DFT results

| Formula | System | Theory | Remark | Result |
|---|---|---|---|---|
| Al(CH₃)₂Cl(a) → Al(CH₃)Cl(a) + CH₃(a) on the molybdenum (110) surface | - | optB88-vdW//rev-vdW-DF2 | this method puts whole depositions too far uphill; a pose with a barely broken bond is lower | reaction energy at infinite separation of the adsorbed species -0.12 eV |
| reaction Ru(dmbd)(CO)3* → Ru(CO)3* + dmbd* on Ru(10-11) | dmbd: 2,3-dimethylbutadiene | rev-vdW-DF2 | this method puts whole depositions too far uphill; a ligand is bound by another atom than usual | reaction energy at infinite separation of the adsorbed species -0.37 eV |
| the reaction cyclo[CCCH2CH2CHCHCHCH2]* + O* → cyclo[CCCH2CH2CCHCHCH2]* + OH* on Rh(211) | - | r2SCAN+rVV10//rev-vdW-DF2 | not checked against measurements; the slab's lower magnetic state isn't used | reaction energy at infinite separation of the adsorbed species 0.12 eV |
| splitting of CH₃C(CH)NCCH₂* into CH₃CCH* and CH₂CN* on the CoSi₂(111) surface with silicon as the outermost layer | - | r2SCAN+rVV10//rev-vdW-DF2 | not checked against measurements | reaction energy at infinite separation of the adsorbed species 0.04 eV |
| amorphous SiO2 with 4.1 OH per nm² | reaction [C6H4N3]* + HfCp(NMe2)3 → NMe2* + [C6H4N3]Hf(C5H5)(NMe2)2 (HfCp(NMe2)3 = (cyclopentadienyl)tris(dimethylamido)hafnium) at a full inhibitor layer of benzotriazole (bound by benzotriazole + OH* → C6H4N3* + H2O; 2.1 per nm²), less one molecule per cell,, 1.45 nm² cell | HSE06-D3(BJ)//r2SCAN+rVV10 | not checked against measurements; one patch of a glass that a learned potential made; the reference layer relaxed to a lower form; the slab has a lower form | ΔE, separated reactants → adsorbed products -1.49 eV; reaction energy between isolated reactants and isolated products -0.39 eV |
| reaction cyclo[C(CH2CH3)CH2CH2CHCH]* → EtCpH* + H* on Ni-terminated δ-Ni2Si(100) (axes b < a < c) | EtCpH: 1-ethylcyclopentadiene | optB88-vdW//rev-vdW-DF2 | not checked against measurements | reaction energy at infinite separation of the adsorbed species -0.21 eV |
| surface decomposition of CH₃C(C)CH₂* to CH₃C(C)CH* + H* on the Si termination of TaSi₂(101̄2) | - | r2SCAN+rVV10//rev-vdW-DF2 | not checked against measurements; the surface itself rearranges | reaction energy at infinite separation of the adsorbed species -0.42 eV |
| the reaction MoO(NH)Cl2* → MoO(HCl)NCl* on Mo/N-terminated β-Mo2N(001) | - | rev-vdW-DF2 | this method puts whole depositions too far uphill; a bond is so stretched that an adsorbate may be little more than its pieces | reaction energy at infinite separation of the adsorbed species 2.14 eV |
| the reaction CCCCC* → CCC* + C2* on Ir(211) | - | r2SCAN+rVV10//rev-vdW-DF2 | not checked against measurements | reaction energy at infinite separation of the adsorbed species -0.92 eV |